Calculated properties

NiCoSe4 (#10) by r²SCAN+rVV10 -> formation energy from the elements -0.34 eV per atom
Y2CuSi2 (C2/m) by r2SCAN -> mean Y Bader volume 16.2 Å^3, mean Cu Bader volume 16.4 Å^3, mean Si Bader volume 24.0 Å^3
Pt4GaSn (#123) by r2SCAN -> ratio of absorption cross-section to particle volume for a small sphere suspended in water at wavelengths of 400 to 700 nm 21 μm²/μm³, ratio of absorption cross-section to particle volume for a small sphere suspended in water at wavelengths of 700 to 1350 nm 5.2 μm²/μm³
Ba2HfVS6 (#225) by r2SCAN -> EFG V_zz (Ba) 0.00 ×10²¹ V/m², EFG V_zz (Hf) 0.00 ×10²¹ V/m², EFG V_zz (V) 0.00 ×10²¹ V/m², EFG V_zz (S) 3.54 ×10²¹ V/m², sulfur electric field gradient (EFG) asymmetry parameter 0.00, absolute value of eQV_zz/h at the sulfur nucleus 5.94 MHz
P2TeO6F2 (#147) by r²SCAN+rVV10 -> average electron effective mass 2.50 m0
ZrVO4 (#88) by r²SCAN+U -> closest V–O contact distance 1.81 Å, closest Zr–O contact distance 2.14 Å
silver hexaselenohypodiphosphate (#19) by r2SCAN -> electron DOS mass m_de 1.3 m0, CB effective density of states at 300 K 3.9e+19 cm^-3, energy offset of the second conduction band from the first 0.00 eV, hole mass 1.8 m0, hole DOS mass m_dh 4.6 m0, hole effective density of states (Nv) at 300 K 2.5e+20 cm^-3
La4S7 (I-42m) by r2SCAN -> interband ε_2 at 0.5 eV 0.90, interband ε_2 at 0.75 eV 0.28, interband ε_2 at 1 eV 0.19, interband ε_2 at 1.25 eV 0.27, interband ε_2 at 1.5 eV 0.38, interband ε_2 at 2 eV 0.54
SrLaScO4 (#107) by r2SCAN -> average Sr Bader charge 1.58 e, average La Bader charge 2.10 e, average Sc Bader charge 2.04 e, average O Bader charge -1.43 e
Na2Mn2S3 (C2/c) by r2SCAN -> hole effective mass at 9° from the c axis 1.9 m0, effective mass of holes at 9° to the bc-plane normal 5.7 m0, m*_h,b 10 m0
Ba3In2Si3 (#63) by r2SCAN -> elastic modulus c44 22.4 GPa, elastic modulus c55 30.0 GPa, elastic modulus c66 18.6 GPa
Nb2Ru3Sn (#65) by r2SCAN -> volume 16.0 Å3/atom
CaIr2Al2 (#127) by r2SCAN -> Fermi-level DOS including spin-orbit effects 0.27 per eV per atom, atomisation energy per atom including spin-orbit effects 5.18 eV per atom
RbSnBr2F (P21/m) by r²SCAN+rVV10 -> EFG V_zz (F) 8.70 ×10²¹ V/m², fluorine electric field gradient (EFG) asymmetry parameter 0.04
LaIrGeP (#129) by r2SCAN -> ratio of absorption cross-section to particle volume for a small sphere suspended in water at wavelengths of 400 to 700 nm 9.6 μm²/μm³, ratio of absorption cross-section to particle volume for a small sphere suspended in water at wavelengths of 700 to 1350 nm 3.8 μm²/μm³
CoRhF6 (#5) by r²SCAN+U -> electron effective mass along b 3.0 m0, effective mass m_n* for electrons 5° away from [10−1] 3.0 m0, effective mass m_n* for electrons 8° away from [101] 6.8 m0